triclinic ordered Ba1.5Sr1.5Cu3Mn2O4S3 in P1, element: Cu, temperature: 600, vacancies: 0; PET-OMat corrected by r²SCAN+U, by classical dynamics; log₁₀ D*_Cu (600 K, perfect crystal, MD with DFT-corrected potential, value or upper limit) -5.08 cm²/s; Arrhenius activation energy of copper diffusivity in the pristine bulk crystal from MD simulations using a DFT-corrected machine-learning potential 0.13 eV
tetragonal Co1 Ge1 Mn1 Ni1 in P4/nmm, (100) facet; RPBE; oxygen adsorption energy calculated with the RPBE functional -0.14 eV; carbon adsorption energy calculated with the RPBE functional 1.85 eV; RPBE adsorption energy of C relative to that of O 1.99 eV
monoclinic ordered AgInTe0.5S1.5 in C2, (001) facet; HSE06, as a correction to r²SCAN+rVV10 (remark: from the mean of two faces 0.5 eV apart); ionization energy of the lowest-energy surface (HSE06) 6.07 eV; E_vac − E_C (HSE06) 4.67 eV
tetragonal Na2 Os4 P2 Si2 Th1 in I4/mmm; r2SCAN meta-GGA; ρ 9.84 g cm⁻³; ΔE vs. competing phases 26 meV per atom; cohesive energy E_c 5.75 eV/atom; Fermi-level density of states 0.38 per eV per atom
LiAgGaAlS4 in I-4; HSE06 hybrid DFT; formation energy per atom -1.03 eV/atom
AgTiO2F in I4/mcm, (213) surface; r2SCAN meta-GGA (remark: perhaps lowered by a distortion); E_surf 0.57 J m-2
Bi2SeS2 in Pnma; r²SCAN+rVV10; bulk modulus K 36 GPa
stannite-type Cu2ZnGeSe4; HSE06 hybrid DFT; lowest antisite pair formation energy 0.17 eV
hexagonal Sn1 Zr2 in P-62m, (10-12) facet; r2SCAN meta-GGA; work function 3.93 eV
CuAu-I ordered In0.5Ga0.5As in P-4m2; r²SCAN+rVV10; formation energy per atom -0.38 eV/atom
triclinic Lu1 O48 W15 in P1; r²SCAN+U; ρ 6.93 g cm⁻³; ΔE vs. competing phases 66 meV per atom; Fermi-level density of states 0.16 per eV per atom
cubic As4 Ga3 Na3 O12 in F-43c; r2SCAN meta-GGA; atomic volume 17.0 Å³/atom
Gd3GaO6 in Cmc21; r2SCAN meta-GGA (remark: the magnetic order is undecided); magnetic moment per atom 0.00 μB/atom
Ti5Re4Hg3 in P4/mmm; r²SCAN+rVV10; average surface energy of the equilibrium crystal shape 1.46 J m-2; fraction of the Wulff shape covered by the predominant {hkl} family 58 %; flatness of the equilibrium crystal habit 2.76; elongation of the crystal's equilibrium form 1; sphericity (Wulff construction) 0.77; 5 nm particle formation energy -0.069 eV/atom
monoclinic Cu6 O8 Pt1 in C2/m; r2SCAN meta-GGA; bulk modulus K 73 GPa
triclinic Ir6 Ru4 Sb11 Te9 in P1, (001) facet, slab: large; RPBE; RPBE adsorption energy of OH 0.81 eV; RPBE adsorption energy of OOH 3.84 eV; E_ads(OH) − E_ads(OOH) (RPBE) -3.02 eV